formula & space group & theory & remark & result \\
\hline
SrCdSn₂P₄ & I4̄, No. 82 & PBEsol & doubtful & hole mass (harmonic mean over directions) 0.160 m_e \\
Ca₂SiO₄ & Pbam, No. 55 & r2SCAN & - & hole mass (harmonic mean over directions) 1.964 m_e \\
half-Heusler TiIrSb & - & LDA & - & hole mass (harmonic mean over directions) 0.569 m_e \\
In₂Al₅As₇ & R3m, No. 160 & PBEsol & - & hole mass (harmonic mean over directions) 0.180 m_e; shear modulus (Hill average) 35.01 GPa; Young's modulus (Hill average) 89.41 GPa; elastic constant C11 119.9 GPa; elastic constant C12 43.22 GPa \\
SiSbTe3 & R-3 & rVV10 & doubtful: the gap is so narrow that the bands may be inverted & hole mass (harmonic mean over directions) 0.233 m_e \\
Fr₃CsAt₄ & Im3̄m, No. 229 & r2SCAN & - & hole mass (harmonic mean over directions) 0.914 m_e; highest zone-centre vibration of the computed cell 50.94 cm⁻¹; energy of mixing from FrAt and CsAt in the Pm-3m structure 0.805 meV/atom \\
ordered KAgSe₀.₅Te₀.₅ & P6̄m2, No. 187 & r2SCAN & doubtful: the gap is so narrow that the bands may be inverted & hole mass (harmonic mean over directions) 0.172 m_e \\
Cs₃BrCl₂ & Cmcm, No. 63 & r2SCAN & - & hole mass (harmonic mean over directions) 2.371 m_e; highest zone-centre vibration of the computed cell 126.2 cm⁻¹; energy of mixing from CsCl and CsBr in the P63/mmc structure 3.282 meV/atom \\
SnZnSe2 & P63mc & r2SCAN+rVV10 & - & hole mass (harmonic mean over directions) 0.458 m_e \\
LaThN₂I & P2₁/m, No. 11 & mTASK & doubtful & hole mass (harmonic mean over directions) 1.464 m_e \\
Al₃P₂As & P3m1, No. 156 & r2SCAN & - & hole mass (harmonic mean over directions) 0.335 m_e \\
Ag2CdSiSSe3 & Cm & r2SCAN+rVV10 & doubtful & hole mass (harmonic mean over directions) 0.740 m_e \\
Cs₂Au₂ZrS₃Se & P1, No. 1 & optB88-vdW & doubtful & hole mass (harmonic mean over directions) 0.772 m_e \\
MgZn3Si2O8 & Cm & PBEsol & - & hole mass (harmonic mean over directions) 1.221 m_e; highest zone-centre vibration of the computed cell 815.7 cm⁻¹ \\
Ga4TeSeS2 & Cm & r2SCAN+D3(BJ) & - & hole mass (harmonic mean over directions) 0.372 m_e; highest zone-centre vibration of the computed cell 343.1 cm⁻¹; energy of mixing from Ga2SeS and Ga2TeS in the C2/m structure 8.87 meV/atom \\
Ba₂NI & R3̄m, No. 166 & r2SCAN & - & hole mass (harmonic mean over directions) 1.567 m_e \\
KTlPbI₄ & Cm, No. 8 & r2SCAN+rVV10 & doubtful & hole mass (harmonic mean over directions) 0.704 m_e \\
ordered Cd₀.₅Mg₀.₅S₀.₂₅Se₀.₇₅ & Amm2, No. 38 & LDA & - & hole mass (harmonic mean over directions) 0.335 m_e \\
Au2Al2S3Se & C2 & r2SCAN & - & hole mass (harmonic mean over directions) 0.724 m_e \\
Sn₂OBr₂ & C2/m, No. 12 & vdW-DF & doubtful: it relaxed to a cell whose proportions differ from the given one's by over 8% & hole mass (harmonic mean over directions) 0.888 m_e \\
Li4Sr3SnPbN6 & Cm & r2SCAN & doubtful & hole mass (harmonic mean over directions) 0.683 m_e \\
CaCdAsH & P6₃mc, No. 186 & MS-B86bl & - & hole mass (harmonic mean over directions) 0.496 m_e \\
Cd₂ScBiO₆ & R3, No. 146 & PBEsol & - & hole mass (harmonic mean over directions) 2.534 m_e; shear modulus (Hill average) 62.13 GPa; Young's modulus (Hill average) 163.4 GPa; elastic constant C11 261.1 GPa; elastic constant C12 132.0 GPa \\
Rh4SbAs3Se4 & R3 & optB86b-vdW & - & hole mass (harmonic mean over directions) 0.341 m_e \\
Pb₃ZnSe₄ & P4/mmm, No. 123 & r2SCAN & doubtful: the gap is so narrow that the bands may be inverted & hole mass (harmonic mean over directions) 0.133 m_e \\
Tl₂SBr₃Cl₃ & Fmm2, No. 42 & PBEsol & doubtful & hole mass (harmonic mean over directions) 0.949 m_e \\
Cs₂SeI₄ & I4/mmm, No. 139 & PBEsol & doubtful & hole mass (harmonic mean over directions) 4.110 m_e \\
AuCoS₂ & R3̄m, No. 166 & r2SCAN & - & hole mass (harmonic mean over directions) 0.790 m_e; shear modulus (Hill average) 48.54 GPa; Young's modulus (Hill average) 127.9 GPa; elastic constant C11 173.3 GPa; elastic constant C12 56.48 GPa \\
PbGaAlSe4 & P4/nbm & mTASK & - & hole mass (harmonic mean over directions) 0.440 m_e \\
ordered Ga₀.₂₅Sc₀.₂₅Al₀.₅N & Cm, No. 8 & AM05 & - & hole mass (harmonic mean over directions) 0.649 m_e \\
Cu₂ZnAl₂Se₅ & Cm, No. 8 & r2SCAN+SOC & - & hole mass (harmonic mean over directions) 0.495 m_e \\
SrLaSbS & R3m, No. 160 & r2SCAN & - & hole mass (harmonic mean over directions) 0.462 m_e \\